Calculated properties

| Crystal | Symmetry | System | Method | Result |
|---|---|---|---|---|
| Cs₃Ti₂S₂Br₇ | No. 63 | - | r2SCAN with independent particles and HSE06's gap, at long wavelengths | Δn(ω→0) in the IPA 0.214; long-wavelength refractive index (IPA) 2.07 |
| Ca3SnTe4 | Pm-3m | - | r²SCAN | high-frequency dielectric constant ε∞ 12.91 |
| Be₂Zn₇As₆ | No. 4 | temperature: 300 | HSE | highest principal lattice thermal conductivity at 300 K from the Peierls–Boltzmann equation with the HSE06 hybrid functional 2.14 W/(m K); average lattice thermal conductivity without isotope scattering at 300 K from the Boltzmann transport equation using HSE06 2.13 W/(m K); proportion of heat-carrying phonon scattering due to 4-phonon interactions at 300 K (Peierls-Boltzmann equation, HSE06 hybrid functional) 6.2 %; phonon mean-free-path at a normalised accumulated thermal conductivity of 0.5 at 300 K (Peierls–Boltzmann equation, HSE06) 61.7 nm; κ_lat (a axis, 300 K, HSE06 BTE) 2.12 W/(m K); HSE06-BTE κl ∥ b at 300 K 2.13 W/(m K) |
| Hf₃Be₄C₅ | No. 166 | - | r²SCAN | ρph(300 K) along the best-conducting direction (r2SCAN) 11.79 micro-ohm cm; ratio of the largest to the smallest principal resistivity calculated with r2SCAN 2.64; phonon-limited resistivity at 77 K from the Ziman formula (r2SCAN) 0.96 micro-ohm cm; temperature coefficient of resistivity (TCR) due to electron-phonon scattering at 300 K, calculated with r2SCAN 0.538 % per K; Drude relaxation time at 300 K (r2SCAN) 27.9 fs; unscreened plasma frequency ωp from the r²SCAN functional 3.43 eV |
| ScCo2B2 | Fddd | - | r²SCAN | net spin moment 0.00 μB/atom |
| Co4Cr2O9 | P-3c1 | - | r²SCAN | rigidity modulus 146 GPa; Young's modulus 367 GPa |
| Cu₂Ta₄O₁₁ | No. 15 | - | r2SCAN+U, harmonic | lowest optical phonon frequency at Γ from r2SCAN+U (negative if imaginary) 36 cm^-1; highest Γ-point phonon frequency without LO-TO splitting (r2SCAN+U) 906 cm^-1; min ωph(q) over cell-doubling q (r2SCAN+U, < 0 if imaginary) 13 cm^-1; largest imaginary phonon frequency (r2SCAN+U, reported as negative, 0 if none) -12 cm^-1; maximum phonon frequency ω_max calculated with r²SCAN+U 906 cm^-1 |
| Be₄As₂Te | No. 119 | temperature: 300 | Boltzmann equation in r2SCAN | average κL (r2SCAN, 300 K) 18.4 W/(m K); 300 K lattice thermal conductivity (LTC) in the lowest-κ direction from r2SCAN Boltzmann transport calculations 10.71 W/(m K); lattice thermal conductivity anisotropy ratio κ_max/κ_min at 300 K (BTE, r2SCAN) 2.08; mean fractional phonon linewidth at T = 300 K from r²SCAN Boltzmann transport calculations 1.27 %; proportion of κL due to wave-like phonon tunnelling at 300 K (Boltzmann equation, r2SCAN) 0.91 % |
| La₂CuSbSe₅ | No. 62 | - | r2SCAN+rVV10 | atomic volume 25.0 A^3/atom |
| V₂O₃F | No. 51 | - | r2SCAN+U | ΔEf -2.67 eV per atom |
| Cd₂SeS | No. 33 | - | HSE | theoretical E_gap 1.85 eV |
| Na₂ScAlS₄ | No. 10 | - | r²SCAN | atomic volume 19.0 A^3/atom |
| Ta₂Ir₂InSb | No. 115 | - | HSE | theoretical Eg^dir 1.13 eV |
| Mg₁₃HgSi₇ | No. 146 | temperature: 300, bands: hse06, carriers: holes, doping: 19 | AMSET without the carriers' screening of phonons (r2SCAN's bands fitted to HSE06's, with spin-orbit coupling) | AMSET-predicted Seebeck coefficient α at nh = 10¹⁹ cm⁻³ and T = 300 K 325 μV/K; peak thermoelectric power factor (PF) for holes calculated with AMSET at 300 K 39.4 μW/(cm K²); AMSET best-axis power factor S²σ at optimal hole doping at 300 K 39.6 μW/(cm K²); ratio of the maximum p-type power factor along the best axis to the worst-axis power factor at the same carrier concentration (AMSET, 300 K) 1.0; dimensionless figure of merit at 300 K, optimized over hole concentration, for an assumed phonon thermal conductivity 0.71 |
| CaTiSiF₂ | No. 156 | - | HSE | theoretical E_gap 1.18 eV |
| MgIn₂Te₂Se₂ | No. 5 | - | r2SCAN+rVV10 | atomic volume 31.8 A^3/atom |